Simulation summary

Task: estimate the PBEsol result for In3GaSbAs3 (Pm) (-2.25% biaxial strain in the (001) plane).
Answer: theoretical electronic band gap 0.00 eV

Q: What does HSE06 give for a sheet of MgO?
A: The theoretical electronic band gap is 4.91 eV.

Q: What does LDA give for tetragonal ordered Ge0.25Si0.75 (P-4m2)?
A: The theoretical electronic band gap is 0.28 eV.

Task: estimate the HSE06@PBE result for tetragonal ordered MgS0.5Se0.5 (P4/mmm) ([110] axis strained uniaxially by +0.75%).
Answer: theoretical electronic band gap 3.11 eV

Task: estimate the LDA result for trigonal CdSe (P3_221).
Answer: theoretical electronic band gap 0.55 eV
In experiments on CdSe (phase not stated), the band gap is 1.7 eV (bulk macrocrystals).

Task: estimate the PW91 result for trigonal Cs4NbPtF12 (P-3m1).
Answer: theoretical electronic band gap 0.00 eV

Task: estimate the HSE03 result for tetragonal SrTi2SnO6 (P4/mmm).
Answer: theoretical electronic band gap 2.34 eV

Task: estimate the HSE06@PBE result for SiO2 (C2221) (+3% uniaxial strain along [001], other dimensions held).
Answer: theoretical electronic band gap 7.38 eV
Experiment gives unstrained SiO2 (quartz, P3121) a band gap of 9.0 eV (approximate).